Computed values

Bi4Ta9Nb3S24 in P-62m
functional: hybrid DFT (HSE06)
ΔE_f: -1.09 eV/atom

TlScSe2 in R-3m
functional: evGW0 from r2SCAN
minimum vertical QP gap in eigenvalue-only self-consistent GW with fixed W (evGW0): 2.74 eV

BaSrHgSn in P4/nmm, temperature: 300, bands: hse06, carriers: holes, doping: 19
functional: r2SCAN's bands fitted to HSE06's (with spin-orbit coupling)
band-gap energy of the bands employed, from HSE06 with spin-orbit coupling (SOC): 0.20 eV

KLiZn2As2 in P-3m1, (0001)-oriented surface
functional: r2SCAN+rVV10
remark: may be polar
surface formation energy: 0.84 J/m^2

quartz-type GeO2
functional: DFT (r2SCAN)
modulus of rigidity: 27 GPa
modulus of elasticity: 67 GPa
measured: GeO2 (amorphous): Young's modulus 43.1 GPa; GeO2 (amorphous, vitreous): shear modulus 18.1 GPa (298 K)

PdO2 in P-3m1
functional: rev-vdW-DF2
net magnetic moment μ: 0.00 Bohr magnetons per atom

NaGaSb4 in Pnma, temperature: 300
functional: Boltzmann equation in PET-MAD, on a structure that the potential relaxed and DFT didn't
relative coherence contribution to the lattice thermal conductivity at 300 K (BTE, machine-learned potential): 11.44 %
four-phonon scattering fraction for heat-carrying phonons at 300 K (BTE, MLIP): 14.7 %
phonon mean free path at which the normalized cumulative κ_L reaches 0.5 (BTE with an MLFF, T = 300 K): 9.2 nm
phonon thermal conductivity along a at 300 K from the BTE with MLIP force constants: 0.48 W m-1 K-1
MLIP-BTE κ_l ∥ b at 300 K: 1.65 W m-1 K-1
lattice thermal conductivity along the c axis at 300 K (BTE, MLIP): 0.48 W m-1 K-1

LiMg4Cd2Ga in I4/mcm
functional: r2SCAN, from the optical spectrum
Drude plasma energy ħω_p: 5.53 eV

BaSiC in F-43m
functional: DFT (r2SCAN)
net magnetic moment μ: 0.17 Bohr magnetons per atom

Ca2La2TaNbV2O12 in Pc
functional: r2SCAN+U
calculated density: 6.16 g/cm3
ΔE vs. competing phases: -10 meV/atom

Pb4La4Ti7O24 in Cmce
functional: r2SCANh, of the electrons alone, at long wavelengths
Δn: 0.068
optical index n: 2.299

BaSrScGaO5 in C2, temperature: 300
functional: Boltzmann equation in the hybrid HSE06
direction-averaged lattice thermal conductivity κ_lat at 300 K from the HSE06 phonon BTE: 2.69 W m-1 K-1
min. principal κ_L (300 K, BTE, HSE06): 2.32 W m-1 K-1
κ_ph anisotropy ratio (max/min, 300 K, HSE06-BTE): 1.29
mean relative phonon linewidth at 300 K (HSE06): 3.5 %
ratio of coherences' conductivity κ_C to total lattice thermal conductivity at 300 K (Boltzmann equation, HSE06): 19.53 %

CoAlO3 in R-3
functional: r2SCAN+U+rVV10
calculated density: 5.24 g/cm3
ΔE vs. competing phases: 43 meV/atom

Fe7Sn in Im-3m
functional: DFT (r2SCAN)
mean atomic volume: 12.8 Å³/atom

CaIr4Sn2Sb10 in P1
functional: DFT (r2SCAN)
net magnetic moment μ: 0.00 Bohr magnetons per atom

Sc2Ti3O9 in Cmcm
functional: DFT (r2SCAN)
bulk modulus K: 178 GPa

NbV2Si in P42/mmc
functional: r2SCAN with the coupling to phonons
Sommerfeld constant γ from r2SCAN: 22.39 mJ/(mol K²)

Cs2MgSn in P63/mmc
functional: r2SCAN+rVV10
calculated density: 3.84 g/cm3
ΔE vs. competing phases: 73 meV/atom
crystal binding energy relative to isolated atoms: 1.91 eV/atom

YAlC in Cmcm
functional: DFT (r2SCAN)
electrical resistivity due to phonon scattering at 300 K along the least resistive direction: 14.18 micro-ohm cm

Ge5As4P25 in P-1
functional: DFT (r2SCAN)
high-frequency dielectric constant ε_∞ (r2SCAN): 11.28

Ba4Al8O15 in P6322
functional: DFT (r2SCAN)
ΔE_f: -3.22 eV/atom

TiFeRuSi in P4/nmm, (001) surface, no spin
functional: DFT (r2SCAN)
surface formation energy: 3.08 J/m^2

In2Al2GeTe4 in C2
functional: r2SCAN+rVV10
modulus of rigidity: 20 GPa
modulus of elasticity: 51 GPa

DyNbB4 in P6/mmm, (11-24) surface
functional: DFT (PBEsol)
surface formation energy: 2.90 J/m^2

K3Na2AlGe2S8 in P-1
functional: DFT (r2SCAN)
ΔE_f: -1.13 eV/atom

ScIn4S7 in C2/m
functional: r2SCAN+rVV10
ΔE_f: -0.97 eV/atom

Ti6HgB8C in R3m
functional: DFT (r2SCAN)
bulk modulus K: 215 GPa

Rb4Bi4O11F in P4/mmm
functional: r2SCAN+rVV10, from the Fermi surface
average plasma frequency ω_p: 2.68 eV

Mg(OH)Br in P63mc, (10-10)-oriented surface
functional: r2SCAN+rVV10
ionisation energy: 6.66 eV

Sc2TeS2 in Immm, temperature: 300, bands: hse06, carriers: electrons, doping: 19
functional: AMSET without the carriers' screening of phonons (r2SCAN's bands fitted to HSE06's, with spin-orbit coupling)
μ_e (AMSET, 300 K): 71 cm2/V·s
electron drift mobility along the second-best axis at T = 300 K from AMSET: 70 cm2/V·s
fraction of electron scattering due to polar phonons in the pure crystal at 300 K: 95 %
intrinsic electron–polar-phonon scattering rate at 300 K: 47.0 per ps
μ_n from AMSET at 300 K and 10¹⁹ electrons/cm³: 48 cm2/V·s
n-type electrical conductivity from AMSET at a carrier density of 10¹⁹ cm⁻³ and T = 300 K: 78 S/cm

SrNiO3 in C2/c
functional: rev-vdW-DF2
ΔE_f: -1.84 eV/atom

FeNbO4 in P21/c
functional: r2SCAN+U
ΔE_f: -2.43 eV/atom